LaNi2Cu3 (P6/mmm) / r2SCAN / unscreened Drude plasma frequency ħω_p 3.79 eV / minimum unscreened plasma energy over polarizations 3.56 eV / plasmonic figure of merit −ε′/ε″ at 633 nm 0.38 / opaque-surface solar absorptance α_sol 34 % / VLT (10 nm film) 25 % / energy width ΔE of the hyperbolic window 0.00 eV